Computed values

According to HSE06, KMn5Br12 [C2/m] has a highest Mn on-site moment magnitude within atom-centered spheres of 4.58 μ_B. According to r²SCAN, ZrIrB4 [Pbam] has a real permittivity ε′ at 633 nm of 2.1 and an Im(ε) at 633 nm of 17.